First-principles data

r2SCAN meta-GGA run on (013)-oriented TiW3 surface (Immm, orthorhombic) finished: E_surf = 3.44 J/m²
r2SCAN meta-GGA run on (101)-oriented B6Ta2Ti3 surface (Cmmm, orthorhombic) finished: E_surf = 3.31 J/m²
r2SCAN+rVV10 run on (100)-oriented La2PbTe4 surface (I-42d, tetragonal) finished: E_surf = 0.51 J/m²
r2SCAN+rVV10 run on OsSbTe (P21/c), (010) surface finished: E_surf = 1.45 J/m²
r2SCAN meta-GGA run on (110)-oriented Cu2InS3 surface (Cc, monoclinic) finished: E_surf = 0.56 J/m²
r2SCAN meta-GGA run on (151)-oriented Ga3YZr surface (Cmcm, orthorhombic) finished: E_surf = 1.44 J/m²
r2SCAN+rVV10 run on (0001)-oriented Sb3Sn surface (R-3m, rhombohedral) finished: E_surf = 0.37 J/m²
r2SCAN+rVV10 run on (010)-oriented AsCuTe surface (Pnma, orthorhombic) finished: E_surf = 0.53 J/m²
r2SCAN+U run on (001)-oriented Ga2NiO4 surface (Imma, orthorhombic) (remark: may be polar) finished: E_surf = 1.91 J/m²
r2SCAN meta-GGA run on (221)-oriented A15 AuV3 surface (Pm-3n, cubic) finished: E_surf = 2.43 J/m²
DFT (PBEsol) run on Ag2SiO3 (P212121), (011) surface finished: E_surf = 0.61 J/m²
r2SCAN+rVV10 run on (100)-oriented In2SeSn surface (I-42d, tetragonal) finished: E_surf = 0.58 J/m²
r2SCAN+rVV10 run on (100)-oriented Cu2MgS2Se2Si surface (C2, monoclinic) finished: E_surf = 0.52 J/m²
r2SCAN+rVV10 run on (10-10)-oriented In2S6Zn3 surface (R3, rhombohedral) finished: E_surf = 0.69 J/m²
r2SCAN meta-GGA run on (210)-oriented AlFe4Y surface (F-43m, cubic) finished: E_surf = 1.78 J/m²
r2SCAN meta-GGA run on (100)-oriented C2Hf4N surface (C2/m, monoclinic) finished: E_surf = 2.51 J/m²
r2SCAN+rVV10 run on Ho2Mg (I4/mmm), (103) surface finished: E_surf = 1.12 J/m²
r2SCAN meta-GGA run on (130)-oriented NSnTi3 surface (Cmcm, orthorhombic) finished: E_surf = 1.58 J/m²
r2SCAN+rVV10 run on ZnIn2SnP4 (I-42m), (101) surface finished: E_surf = 0.97 J/m²
r2SCAN meta-GGA run on (107)-oriented Sr4Zn surface (I4/mmm, tetragonal) finished: E_surf = 0.47 J/m²
r2SCAN+rVV10 run on CuMg2AlSe4 (Pmn21), (100) surface finished: E_surf = 0.59 J/m²
r2SCAN meta-GGA run on (10-11)-oriented Au2BaSr2 surface (R-3, rhombohedral) finished: E_surf = 0.44 J/m²
r2SCAN+U run on (010)-oriented AgF5Ni surface (C2/c, monoclinic) finished: E_surf = 0.46 J/m²
r2SCAN+U run on (01-12)-oriented FeO24P6Sb3 surface (R3, rhombohedral) finished: E_surf = 1.09 J/m²
r2SCAN meta-GGA run on (110)-oriented SeTh surface (P4/nmm, tetragonal) finished: E_surf = 0.77 J/m²
r2SCAN meta-GGA run on Mg4TeSe2S (I-42m), (103) surface finished: E_surf = 0.63 J/m²
r2SCAN meta-GGA run on (110)-oriented InNi2Ti surface (Fm-3m, cubic), no spin finished: E_surf = 1.65 J/m²
r2SCAN meta-GGA run on CaAgSb (Pnma), (100) surface finished: E_surf = 0.74 J/m²
r2SCAN+rVV10 run on (110)-oriented AgKSe surface (P4/nmm, tetragonal) finished: E_surf = 0.44 J/m²
r2SCAN meta-GGA run on (104)-oriented Fe2Ge2Sm surface (I4/mmm, tetragonal) finished: E_surf = 1.35 J/m²
r2SCAN meta-GGA run on La4Mg3Co2 (P2/m), (10-1) surface finished: E_surf = 0.71 J/m²
r2SCAN meta-GGA run on (110)-oriented Ge2Ru surface (C2/m, monoclinic) finished: E_surf = 1.31 J/m²